First-principles data

[r²SCAN+rVV10] FrAs4O6Br in P6/mmm, no. 191: distance to the next valence band = 0.55 eV
[r²SCAN+rVV10] Rb6AlAs3 in P2_1/m, no. 11: distance to the next valence band = 0.14 eV
[DFT (r2SCAN)] Cs2RbGaF6 in Fm-3m, no. 225: distance to the next valence band = 0.00 eV
[DFT (r2SCAN)] KNbO(P2O7) in P2_1/c, no. 14: distance to the next valence band = 0.00 eV